Simulation summary

At the r²SCAN+rVV10//rev-vdW-DF2 level, the dissociation of adsorbed BC into adsorbed B and C on the (321) surface of molybdenum (remark: the same calculation in rev-vdW-DF2 missed its lab check; only an estimate, as no saddle converged) shows a forward activation barrier from the adsorbed reactant of 0.94 eV.

According to r²SCAN+rVV10//rev-vdW-DF2, the reaction cyclo[C(C(C)(CH2))CH(O)CC(C)CHCH]* → CH2C(C)CCHCHC(C)CCHO* on Ru(0001) (remark: the same calculation in rev-vdW-DF2 missed its lab check) has a forward activation barrier from the adsorbed reactant of 0.47 eV.

According to optB88-vdW//rev-vdW-DF2, the reaction RhCp(CO)2* → Rh(cyclo[CCHCHCHCH])(CO)2* + H* on Rh(111) precovered with 12.7 H per nm² (supercell area of 1.57 nm²) (remark: the same calculation in rev-vdW-DF2 missed its lab check on clean surfaces' barriers) has a forward activation barrier from the adsorbed reactant of 1.35 eV, a transition-state energy relative to the gas-phase reactant of -1.24 eV and a ΔΔE_TS (covered − clean, each vs. gas phase) of 1.19 eV.